Calculated properties

Crystal	Space group	experiment	Theory	Result
CsSrP	Pnma, #62	-	r2SCAN	mean atomic volume 35.5 Å³/atom
T-phase bismuth ferrite	-	BiFeO3 (perovskite): saturation moment per atom 0.01 μB (in a saturating field, 5 K, weak ferromagnetism of canted antiferromagnet, epitaxial film, SQUID magnetometry)	r2SCAN+U	net magnetization 0.00 μB/atom